DFT results

According to r2SCAN+rVV10, averaged at 300 K, BaSr3O4 (Pm-3m) has a mean hole mass of 0.92 mₑ. According to r2SCAN, averaged at 300 K, over all directions, cubic strontium stannate (Pm3̄m, No. 221) has a mean hole mass of 1.87 mₑ. At the r2SCAN, averaged at 300 K, over all directions level, cubic Bi12 O20 Ti1 (I23, No. 197) shows a mean hole mass of 1.37 mₑ. At the r2SCAN+rVV10, averaged at 300 K level, 16H polytype of CdI2 (P63mc) shows a mean hole mass of 1.44 mₑ.